| Compound | Symmetry | System | Functional | Remark | Result |
|---|---|---|---|---|---|
| Mg3Zn3S4Se2 | P3m1 | on the lattice of Cd3Zn3S4Se2 | r2SCAN | - | calculated band gap 2.12 eV |
| Mg2CdZn2O5 | R-3m, rhombohedral | uniaxially strained by +0.75% along [1-100] | HSE06 | - | calculated band gap 3.14 eV |
| niobium oxide dibromide | C2, monoclinic | - | HSE06+D3(BJ) | - | formation energy -1.79 eV per atom |
| Cd4Zn3Se7 | R3m, rhombohedral | - | PET-OMat-S (machine-learned potential) | - | lowest optical phonon at the zone centre (negative if imaginary) 21.94 cm⁻¹; mean lattice thermal conductivity at 300 K 4.066 W/(m K); lattice thermal conductivity across the c axis at 300 K 4.064 W/(m K); lattice thermal conductivity along the c axis at 300 K 4.071 W/(m K); mean lattice thermal conductivity at 300 K with a single isotope of each element 4.141 W/(m K) |
| CaMg2CdO4 | Cmmm, orthorhombic | under biaxial strain of -1.5% in the (001) plane | HSE06 | - | calculated smallest direct gap 4.572 eV |
| NiTaO4 | I-4m2, tetragonal | - | r2SCAN | doubtful: a missing or small moment may come from starting with too little spin, or none | volume 11.4 Å³ per atom |
| Ti7Au | P4/mmm, tetragonal | - | r2SCAN | - | volume 17.1 Å³ per atom |
| ZrTiMo | I4mm, tetragonal | - | MACE-MPA-0 (machine-learned potential) | - | bulk modulus 116 GPa |
| Ba2AlO3Cl | P4/nmm, tetragonal | - | r2SCAN+D3(BJ) | - | formation energy -3.08 eV per atom |
| SrIr2As2 | I4/mmm, tetragonal | - | PBEsol | - | lowest optical phonon at the zone centre (negative if imaginary) 89.52 cm⁻¹ |
| Ba2CaH6 | Fm-3m, cubic | - | optB88-vdW | - | formation energy -0.59 eV per atom |
| Fe4Ga3Ge | P4/mmm, tetragonal | - | SevenNet-l3i5 (machine-learned potential) | - | elastic constant C44 94.92 GPa; Poisson's ratio (Hill average) 0.307; longitudinal speed of sound in a polycrystal 4.947 km/s; transverse speed of sound in a polycrystal 2.608 km/s; elastic Debye temperature 377.0 K |